Compound  System  Functional  Remark  Potential step ΔV at 10×10¹³ cm⁻² hole doping [mV]  Potential step ΔV at 3×10¹³ cm⁻² hole doping [mV]  Potential step ΔV at 1×10¹³ cm⁻² hole doping [mV]  Potential jump at n = p = 0 [mV]  Electrostatic potential step at n_e = 1×10¹³ cm⁻² [mV]  Electrostatic potential step at n_e = 3×10¹³ cm⁻² [mV]
α-In2Se3-type monolayer of In2S3 in its polar form  the polar form is taken with its fourfold metal below and sixfold above, doped by two symmetric gates, carriers at 300 K, atoms held fixed, steps are vacuum above minus below, each extrapolated to the plane midway between the outermost atoms  r2SCAN+rVV10  not checked against measurements  -1230.7  -1513.6  -1596.9  -1639.4  -1597.6  -1512.6